Computed values

With r²SCAN on HSE06 geometries, we obtain for the complex formed by a tungsten-for-indium substitution and an indium monovacancy in indium gallium zinc oxide (space group P2/m, no. 10) (Ga and Zn ordered in rows, charge +2, spin 1, on the In site with 6 O at a mean 2.19 Å and the In site with 6 O at a mean 2.19 Å, about C2 symmetry, nucleus: Zn with 5 O at 1.95 to 2.18 Å, 2.04 Å from the atom with the most spin, mean of 2 alike) (remark: the isotropic part lacks core polarization) an isotropic ⁶⁷Zn hyperfine coupling a of -17.2 MHz and an axial ⁶⁷Zn hyperfine coupling b (A∥ = a + 2b) of 2.85 MHz. Calculations on Sn on Zn's site next to a vacancy of Zn in wurtzite ZnO (space group P63mc) (charge +1, spin 1/2, about C1 symmetry, nucleus: Zn with 4 O at 1.97 to 1.98 Å, 3.55 Å from the atom with the most spin) with HSE06 (remark: the isotropic part lacks core polarization) yield an isotropic ⁶⁷Zn hyperfine coupling a of -1.89 MHz and an axial ⁶⁷Zn hyperfine coupling b (A∥ = a + 2b) of -0.11 MHz. With PBEsol on HSE06 geometries, we obtain for the complex formed by substitutional zinc and substitutional zinc in diamond cubic elemental silicon (charge -1, spin 1/2, about C2h symmetry, nucleus: Zn with 3 Si at 2.33 to 2.38 Å and 1 Zn at 2.87 Å, part of the defect, 2.38 Å from the atom with the most spin, mean of 2 alike) (remark: probably depends on the cell's size; the isotropic part lacks core polarization) an isotropic ⁶⁷Zn hyperfine coupling a of -4.86 MHz and an axial ⁶⁷Zn hyperfine coupling b (A∥ = a + 2b) of 4.82 MHz.